First-principles data

Cs$_{3}$MgCl$_{5}$ (space group No. 140) by r2SCAN+U, scaled to measurement => r2SCAN+U-derived photon energy of Mn(II) emission 2.31 eV
Ca$_{3}$(CN$_{2}$)S$_{2}$ (space group No. 12) by r2SCAN+U, scaled to measurement => r2SCAN+U-derived photon energy of Mn(II) emission 2.01 eV
rorisite (calcium fluorochloride) (space group No. 129) by r2SCAN+U, scaled to measurement => r2SCAN+U-derived photon energy of Mn(II) emission 2.01 eV
Ba$_{2}$ZnCl$_{6}$ (space group No. 14) by r2SCAN+U, scaled to measurement => r2SCAN+U-derived photon energy of Mn(II) emission 1.74 eV
magnesium hexafluorozirconate (space group No. 225) by r2SCAN+U, scaled to measurement => r2SCAN+U-derived photon energy of Mn(II) emission 2.07 eV
LiZn$_{2}$GaO$_{4}$ (space group No. 36) by r2SCAN+U, scaled to measurement => r2SCAN+U-derived photon energy of Mn(II) emission 2.41 eV
double perovskite barium zinc tungstate by r2SCAN+U, scaled to measurement => r2SCAN+U-derived photon energy of Mn(II) emission 1.65 eV
MgB$_{2}$H$_{2}$F$_{6}$ (space group No. 147) by r2SCAN+U, scaled to measurement => r2SCAN+U-derived photon energy of Mn(II) emission 2.21 eV
BiCd$_{2}$O$_{2}$(PO$_{4}$) (space group No. 19) by r2SCAN+U, scaled to measurement => r2SCAN+U-derived photon energy of Mn(II) emission 1.70 eV